Calculated properties

In1 Pt2 Pu2 (space group #127) / r2SCAN / net magnetization: 0.00 μB/atom